Calculations on an ordered monolayer of the phosphonic acid C2H7O3P (R-PO(OH)2 → RPO3H* + ½ H2, R = ethyl) on adsorbate-free Pt(111) surface (surface density 3.75 molecules per nm², 1 in each cell) with BEEF-vdW on rev-vdW-DF2 geometries (remark: not checked against measurements) yield a monolayer formation energy per molecule from the uncoated substrate and the vapor (negative values favorable) of -0.48 eV and a substrate work function before coating of 5.93 eV.